Computed values

With GGA-PBEsol, we obtain for Al2CaSe4 (space group I-4, no. 82) an electron effective mass m* of 0.24 m_0.
With GGA-PBEsol, we obtain for In2N4ScY (space group P2/m, no. 10) an electron effective mass m* of 0.27 m_0.